Simulation summary

IrNiSi in F-43m, Ga substituting for Si, 1 in 8 | LDA | DOS within ~0.4 eV of EF 0.482 states/eV per atom